Calculated properties

According to r²SCAN, the (0001) surface of SmAuPb (P63/mmc) (remark: perhaps lowered by a distortion) has a γ_surf of 0.7 J/m².

At the r²SCAN level, T′-phase CuLa2O4(103) surface (remark: may be polar) shows a γ_surf of 1.0 J/m².